* α-cristobalite SiO₂(101) at a single-silanol coverage of 4.9 groups/nm², etch step (*O)SiF3 + H2(g) → *OH + SiHF3(g) (H2 breaking the last Si-O back bond; once the site has reacted with 2 HF), 1.63 nm² supercell: r²SCAN+rVV10 final-state length of the newly formed O–H bond 0.98 Å